Simulation summary

[DFT-r2SCAN] BaNiZn3 (space group Cmcm): maximum ρλ over the transport axes = 29.3 ×10⁻¹⁶ Ω m²
[DFT-r2SCAN] Sr4Mg3Rh2 (space group C2/m): real part of the dielectric constant at a wavelength of 633 nm = -4.7, absorptive part ε2 of the complex permittivity for 633 nm light = 9.0